Simulation summary

According to r2SCAN+U, BaMnTeO6 [P312] (at 300 K) has a lattice heat conductivity of 8.1 W/(m·K), a phonon thermal conductivity of the isotopically pure crystal of 8.2 W/(m·K), a phonon thermal conductivity for a grain size of 100 nm of 5.8 W/(m·K), a phonon thermal diffusivity of 3.9 mm²/s, an isochoric heat capacity per unit volume of 2.08 MJ/(m³ K) and an anharmonic phonon linewidth as a percentage of phonon frequency (weighted by heat capacity) of 0.87.

At the r2SCAN level, Na2PdH4 [No. 139] (absolute temperature 300 K) shows an ω at 50% κph accumulation of 65 cm^-1 and an ω at 90% κph accumulation of 148 cm^-1.